First-principles data

At the ωB97X-D3(BJ) level, the gas-phase oxidative addition of HCl to IrCl(CO)₃ to form IrHCl₂(CO)₃ (remark: the path may end in a higher isomer of the product) shows a Hirshfeld charge on the Ir in the product of 0.15 e.
According to ωB97X-D3(BJ), the bimolecular gas-phase insertion step SiH₂ + IrH(CO)₄ → Ir(SiH₃)(CO)₄ has a Hirshfeld charge on the Ir in the product of -0.03 e and a Hirshfeld charge on the Si in the product of 0.16 e.
According to ωB97X-D3(BJ), the gas-phase oxidative addition of SiH₄ to IrCl₃ to form IrH(SiH₃)Cl₃ (remark: a ground state's spin is unsure; a species has a lower, rearranged form) has a Hirshfeld charge on the Ir in the product of 0.28 e.
At the ωB97X-D3(BJ) level, the gas-phase oxidative addition Ir(Me-amd)(CO) + HCl → IrH(Me-amd)Cl(CO) (Me-amd: N,N'-dimethylacetamidinate) shows a Hirshfeld charge on the Ir in the product of 0.24 e.